DFT results

Within r2SCAN+rVV10, the etch step Cl2(g) → Cl (on a further Si) + Cl (on the site's own Si and its neighbour Si), with the surface's Si-Si parted (the first reaction of Cl2 near the Si-H end group's bond of (*Si)2(*SiH)SiH) on silicon (100)-(2×1) with a single hydrogen on each dimer atom (surface unit cell of 1.18 nm²) (remark: not checked against measurements) is found to have an adsorption energy of the reactant in the initial state, negative when bound of -0.26 eV and a reaction energy ΔEr from the isolated reactants to the product of -1.63 eV.
The etch step (*O)SiF3 + HCOOH(g) → *OH + SiF3(OCHO)(g) (HCOOH breaking the last Si-O back bond; once the site has reacted with 2 HF) on amorphous SiO2 with 4.1 OH per nm² (at the Si that starts bonded to F at 1.56, F at 1.57, F at 1.57 and O at 1.60 Å, whose 1.60 Å bond breaks, 1.45 nm² cell) was studied in HSE06-D3(BJ)//r2SCAN+rVV10 with a CCSD(T) cluster correction (remark: not checked against measurements; one patch of a glass that a learned potential made; one site of one small amorphous model; the surface is metastable, as it has a lower form), where its energy of adsorption before reaction (negative = favourable) equals -0.58 eV, its ΔE_rxn with reactants and products at infinite separation equals 0.62 eV and its energy change on forming the adsorbed products from the separated reactants equals 0.25 eV.
The reaction SiHCl3(g) → SiHCl2* + Cl* (dissociative adsorption) at the two atoms of one dimer (bare Si and bare Si) on Si0.5Ge0.5(001)-(2×1) with H background coverage around the reaction site (surface cell area 2.46 nm²) was studied in HSE06-D3(BJ)//r2SCAN+rVV10 (remark: not checked against measurements; one random arrangement of the alloy), where its ΔE_ads before reaction (negative if bound) equals -0.59 eV and its overall reaction energy, from the separated reactants to the product equals -2.64 eV.
Within r2SCAN+rVV10, the ligand transfer F* + Hacac → acac* + HF, which hands acac to a top Ga atom (originally bonded to 3 F and 2 O) on fluorinated β-Ga2O3(010) with 11.6×10¹⁴ F/cm² (surface unit cell of 1.37 nm²) (remark: not checked against measurements; the surface is metastable, as it has a lower form) is found to have an adsorption energy of the reactant in the initial state, negative when bound of -2.06 eV, a ΔE (separated reactants → separated products) of -0.84 eV, an energy of the adsorbed product state with respect to the separated reactants of -1.61 eV, a product desorption energy of 0.77 eV and an energy of the separated products relative to the separated reactants, in the most stable surface configuration found of -1.06 eV.
The etch step *TiF2 + HF(g) → *TiF2-F + H (on 1 O) (HF splitting its H-F bond; once the site has reacted with 2 HF) on tetragonal SrTiO3(001) (clean, TiO2-terminated) (surface unit cell of 1.21 nm²) was studied in ωB97M-V//r2SCAN+rVV10 (remark: not checked against measurements; the reference surface relaxed to a lower form), where its adsorption energy of the reactant in the initial state, negative when bound equals -0.46 eV.
Within rev-vdW-DF2//r2SCAN+rVV10, the reaction O-H* + Si(OEt)4 → O-Si(OEt)3* + EtOH (first ligand exchange) on hydroxylated α-Al2O3(0001), with 15.3 bridging OH per nm² (1.37 nm² cell) (remark: not checked against measurements) is found to have a ΔE_ads before reaction (negative if bound) of -0.95 eV, an energy of the separated products relative to the separated reactants of -0.59 eV, an energy of the separated products relative to the separated reactants, at the best site found of -0.75 eV, a pre-desorption reaction energy, from separated reactants to adsorbed products of -1.39 eV and a desorption energy of the gaseous product of 0.80 eV.
The etch step CCl4(g) → CCl3 (near the surface, with no covalent bond to it) + Cl (on 1 Ti), where the CCl3 is held as a cation (CCl4 breaking its C-Cl bond) on bare anatase TiO2(101) surface (surface unit cell of 1.16 nm²) was studied in RPBE//r2SCAN+rVV10 (remark: not checked against measurements), where its adsorption energy of the reactant in the initial state, negative when bound equals 0.37 eV and its reaction energy ΔEr from the isolated reactants to the product equals 1.52 eV.
Within ωB97M-V//r2SCAN+rVV10, the reaction N-H* + Mo(NtBu)2(NMe2)2 → N-Mo(NtBu)2(NMe2)* + HNMe2 (first ligand exchange) on β-Si3N4(0001) with 6.0 NH2 and 6.0 NH per nm² (1.50 nm² cell) (remark: not checked against measurements) is found to have a ΔE_ads before reaction (negative if bound) of -0.85 eV, an energy of the separated products relative to the separated reactants of -0.79 eV and a pre-desorption reaction energy, from separated reactants to adsorbed products of -0.65 eV.
The reaction Al(CH3)3(g) + H* → Al(CH3)2* + CH4(g) (exchange with a surface group; the molecule's C atom bonds to the surface group's H atom, and the rest of the molecule stays on the surface) at a surface N adatom on H-covered AlN(0001)-2×2 with N adatoms (1.00 nm² cell) was studied in HSE06-D3(BJ)//r2SCAN+rVV10 (remark: not checked against measurements), where its ΔE_ads before reaction (negative if bound) equals -2.04 eV, its energy of the separated products relative to the separated reactants equals -1.49 eV, its pre-desorption reaction energy, from separated reactants to adsorbed products equals -1.73 eV and its desorption energy of the gaseous product equals 0.24 eV.
The reaction HfCl4 → HfCl3* + Cl* (dissociative adsorption) on bare bixbyite In2O3(111) (surface cell area 1.78 nm²) was studied in r2SCAN+rVV10 (remark: not checked against measurements; other bonds change too), where its ΔE_ads before reaction (negative if bound) equals -2.75 eV and its overall reaction energy, from the separated reactants to the product equals -2.82 eV.
The reaction N-H* + InMe3 → N-InMe2* + CH4 (first ligand exchange) on TiN(111), with a full layer of NH in the places of the next N (surface cell area 0.93 nm²) was studied in rev-vdW-DF2//r2SCAN+rVV10 (remark: not checked against measurements), where its ΔE_ads before reaction (negative if bound) equals -0.53 eV, its energy of the separated products relative to the separated reactants equals -1.17 eV, its pre-desorption reaction energy, from separated reactants to adsorbed products equals -1.33 eV and its desorption energy of the gaseous product equals 0.16 eV.
Within HSE06-D3(BJ)//r2SCAN+rVV10, the reaction Mg(C5H5)2(g) + NH2* → NH(MgC5H5)* + C5H6(g) (exchange with a surface group; the two bonds swap partners) at a surface Ga atom on otherwise H-covered GaN(0001) (H on three top atoms in four, a neighbouring Ga bears H, 1.05 nm² cell) (remark: not checked against measurements; the surface rearranged as it relaxed) is found to have a ΔE_ads before reaction (negative if bound) of -1.62 eV, an energy of the separated products relative to the separated reactants of 0.06 eV, a pre-desorption reaction energy, from separated reactants to adsorbed products of -0.54 eV and a desorption energy of the gaseous product of 0.60 eV.